r²SCAN+SOC predicts that a trigonal Ir<sub>3</sub>Si<sub>2</sub>(11-20) slab (P-3m1, No. 164) (6.0 Å film) has a surface energy of 2.33 J m⁻².
PBEsol predicts that a neutral Cu vacancy in MgSc4PtCu2 (R-3m) (32-atom cell) has an electronic density of states near the Fermi level (within about 0.4 eV) of 0.848 states/eV per atom.
r2SCAN predicts that triclinic Y<sub>3</sub>Au<sub>7</sub>Ga<sub>4</sub> (P-1, No. 2) has a unit cell dimension a of 4.340 angstrom, a b-axis length of 8.379 angstrom and a cell parameter along the c axis of 8.518 angstrom.
r²SCAN+D3(BJ) gives monoclinic Ti<sub>2</sub>AsPSe<sub>8</sub> (C2/m, No. 12) a density of 5.165 g/cc, an average nearest-neighbor distance ⟨d<sub>NN</sub>⟩ of 2.516 angstrom, a unit cell dimension a of 12.06 angstrom, a b-axis length of 6.949 angstrom, a cell parameter along the c axis of 8.711 angstrom and a cell angle beta (conventional cell) of 132.8 degrees.
GW (G₀W₀@r²SCAN) gives IrRh3P8 (P1) an energy at which optical absorption first reaches 10 per micrometre of 1.859 eV, a reflectance R at λ = 589 nm of 43.85 %, a n at 589 nm of 4.788, an Im(ñ) at 589 nm of 0.780, a n at 193 nm of 1.985 and an Im(ñ) at 193 nm of 2.535.
r2SCAN predicts that a cubic SrGeF<sub>6</sub>(110) slab (Fm-3m, No. 225) (8.9 Å film) has an ionization energy of 8.13 eV.
PBEsol predicts that rhombohedral Pt<sub>3</sub>NiCuAl<sub>3</sub> (R3, No. 146) has an electronic density of states near the Fermi level (within about 0.4 eV) of 0.426 states/eV per atom.
r2SCAN predicts that orthorhombic TiV<sub>3</sub>O<sub>8</sub> (C222, No. 21) has a net magnetization of 0.25 μB per atom.
MACE-MPA-0 (machine-learned potential) predicts that an orthorhombic LiSrAs(010) slab (Pnma, No. 62) (6.7 Å film) has a surface energy of 0.68 J m⁻².
r2SCAN gives a tetragonal IrRhCoAl<sub>3</sub>(110) slab (P4mm, No. 99) (6.2 Å film) an average nearest-neighbor distance ⟨d<sub>NN</sub>⟩ of 2.505 angstrom, a slab thickness between the outermost nuclei of 4.355 angstrom and a minimum distance between any two atoms of 2.427 angstrom.
r2SCAN gives tetragonal Ni<sub>2</sub>AuCuN (P4/mmm, No. 123) an electronic density of states near the Fermi level (within about 0.4 eV) of 0.558 states/eV per atom.
PBEsol predicts that the Pd<sub>Cu</sub> defect in tetragonal V<sub>3</sub>Cu<sub>2</sub> (I4/mmm, No. 139) (1 in 10) has a substitutional energy of -0.68 eV.